DFT results

According to PBE0-D3(BJ)//ωB97X-D3(BJ), the reaction YOF(g) + e⁻ → YF⁻(g) + O(g) (remark: not checked against measurements) has a thermochemical reaction threshold ΔE(0 K) of 5.78 eV.
According to ωB97M-V//ωB97X-D3(BJ), the gas-phase dissociative ionization e⁻ + (CH2SiCl2)2 → C2H4Cl3Si2 (SMILES Cl[Si]1C[Si](Cl)(Cl)C1) + Cl⁺ + 2 e⁻ (parent molecule: 1,1,3,3-tetrachloro-1,3-disilacyclobutane) (remark: not checked against measurements) has a thermochemical reaction threshold ΔE(0 K) of 17.80 eV.
At the CCSD(T)//ωB97X-D3(BJ) level, the reaction MgF2(g) + e⁻ → MgF⁻(g) + F(g) (remark: not checked against measurements) shows a thermochemical reaction threshold ΔE(0 K) of 4.67 eV.
At the ωB97M-V//ωB97X-D3(BJ) level, the gas-phase dissociative electron attachment e⁻ + Te(iPr)F → TeF⁻ + iPr (remark: not checked against measurements) shows a thermochemical reaction threshold ΔE(0 K) of 0.01 eV.
At the PBE0-D3(BJ)//ωB97X-D3(BJ) level, the reaction HfF2(OH)2(g) + e⁻ → HfF(OH)2⁻(g) + F(g) (remark: not checked against measurements) shows a thermochemical reaction threshold ΔE(0 K) of 6.13 eV.
According to ωB97M-V//ωB97X-D3(BJ), the polar dissociation of an isolated NH2Br molecule to NH2⁺ and Br⁻ by electron impact (remark: not checked against measurements) has a thermochemical reaction threshold ΔE(0 K) of 9.98 eV.
At the PBE0-D3(BJ)//ωB97X-D3(BJ) level, the gas-phase dissociative ionization e⁻ + GaMe2(CF3) → GaMe2⁺ + CF3 + 2 e⁻ (remark: not checked against measurements) shows a thermochemical reaction threshold ΔE(0 K) of 9.02 eV.
At the PBE0-D3(BJ)//ωB97X-D3(BJ) level, the appearance of S⁺ from gaseous WOS under electron impact (co-products: WO + 2 e⁻) (remark: not checked against measurements; a ground state's spin is unsure) shows a thermochemical reaction threshold ΔE(0 K) of 15.35 eV.
At the ωB97M-V//ωB97X-D3(BJ) level, the gas-phase dissociative electron attachment e⁻ + CH2(SiMe3)2 → (CH3)3SiCHSi(CH3)3⁻ + H (parent molecule: bis(trimethylsilyl)methane) (remark: not checked against measurements) shows a thermochemical reaction threshold ΔE(0 K) of 2.66 eV.
According to CCSD(T)//ωB97X-D3(BJ), the gas-phase dissociative ionization e⁻ + TaEtCl → TaEt + Cl⁺ + 2 e⁻ (remark: not checked against measurements; a ground state's spin is unsure; spin-contaminated) has a thermochemical reaction threshold ΔE(0 K) of 18.04 eV.
At the CCSD(T)//ωB97X-D3(BJ) level, the gas-phase dissociative electron attachment e⁻ + BEt → B + C2H5⁻ (remark: not checked against measurements) shows a thermochemical reaction threshold ΔE(0 K) of 3.92 eV.
At the ωB97M-V//ωB97X-D3(BJ) level, the gas-phase DEA reaction GeH2(OH)2 + e⁻ → GeH(OH)2 + H⁻ (remark: not checked against measurements) shows a thermochemical reaction threshold ΔE(0 K) of 2.70 eV.
At the B2GP-PLYP-D3(BJ)//ωB97X-D3(BJ) level, the gas-phase dissociative ionization e⁻ + SnEt3 → SnEt2 + C2H5⁺ + 2 e⁻ (remark: not checked against measurements) shows a thermochemical reaction threshold ΔE(0 K) of 9.56 eV.
According to PBE0-D3(BJ)//ωB97X-D3(BJ), the gas-phase ion-pair formation e⁻ + CH2=C=O → CH2C⁺ + O⁻ + e⁻ (parent molecule: ketene) (remark: not checked against measurements) has a thermochemical reaction threshold ΔE(0 K) of 17.30 eV.
At the PBE0-D3(BJ)//ωB97X-D3(BJ) level, the gas-phase ion-pair formation e⁻ + SiMe2(NH2)2 → SiMe2(NH2)⁺ + NH2⁻ + e⁻ (remark: not checked against measurements) shows a thermochemical reaction threshold ΔE(0 K) of 9.67 eV.
At the CCSD(T)//ωB97X-D3(BJ) level, the gas-phase dissociative electron attachment e⁻ + SiMeCl → SiCl + CH3⁻ (remark: not checked against measurements) shows a thermochemical reaction threshold ΔE(0 K) of 3.05 eV.
At the r²SCAN-D4//ωB97X-D3(BJ) level, the gas-phase ion-pair formation e⁻ + C2H6 → C2H5⁺ + H⁻ + e⁻ (parent molecule: ethane) (remark: not checked against measurements) shows a thermochemical reaction threshold ΔE(0 K) of 11.65 eV.
At the PBE0-D3(BJ)//ωB97X-D3(BJ) level, the gas-phase dissociative electron attachment e⁻ + ZnEt(SMe) → ZnEt⁻ + SMe (remark: not checked against measurements) shows a thermochemical reaction threshold ΔE(0 K) of 2.54 eV.
According to ωB97M-V//ωB97X-D3(BJ), the gas-phase dissociative electron attachment e⁻ + BH2(NEt2) → BH2⁻ + NEt2 (remark: not checked against measurements; a ground state's spin is unsure) has a thermochemical reaction threshold ΔE(0 K) of 5.36 eV.
At the B2GP-PLYP-D3(BJ)//ωB97X-D3(BJ) level, the appearance of F⁺ from gaseous BrF4 under electron impact (co-products: BrF3 + 2 e⁻) (remark: not checked against measurements) shows a thermochemical reaction threshold ΔE(0 K) of 18.41 eV.
According to r²SCAN-D4//ωB97X-D3(BJ), the gas-phase dissociative electron attachment e⁻ + GeCpCl3 → GeCpCl2⁻ (rearranged) + Cl (remark: not checked against measurements) has a thermochemical reaction threshold ΔE(0 K) of 0.47 eV.
At the B2GP-PLYP-D3(BJ)//ωB97X-D3(BJ) level, the gas-phase dissociative ionization e⁻ + In(iPr)2 → In(iPr) + iPr⁺ + 2 e⁻ (remark: not checked against measurements) shows a thermochemical reaction threshold ΔE(0 K) of 8.04 eV.
According to B2GP-PLYP-D3(BJ)//ωB97X-D3(BJ), the gas-phase dissociative electron attachment e⁻ + tBuOH → tBu + OH⁻ (parent molecule: tert-butanol) (remark: not checked against measurements) has a thermochemical reaction threshold ΔE(0 K) of 2.20 eV.
According to CCSD(T)//ωB97X-D3(BJ), the gas-phase dissociative ionization e⁻ + SiMe2I2 → SiMe2I + I⁺ + 2 e⁻ (remark: not checked against measurements) has a thermochemical reaction threshold ΔE(0 K) of 13.49 eV.